| compound | space group | system | method | mean nearest-neighbour (NN) spacing [Å] | film thickness (nucleus to nucleus) [Å] | minimum distance between any two atoms [Å] |
|---|---|---|---|---|---|---|
| Co2Ni3 | I4/mmm, #139 | (110) surface plane, 6.9-Å-thick slab | PBEsol | 2.376 | 5.080 | 2.360 |